Cr₃S₄ (I4₁/amd, No. 141) by r2SCAN+U -> magnetic moment 1.43 μB per atom
Lu2NiO5 (Immm) by r2SCAN+U (remark: the magnetic order is undecided) -> magnetic moment 0.00 μB per atom
Ga₂C (P2₁/m, No. 11) by r²SCAN -> magnetic moment 0.00 μB per atom
Si₂Te₃ (R-3, No. 148) by rev-vdW-DF2 -> magnetic moment 0.00 μB per atom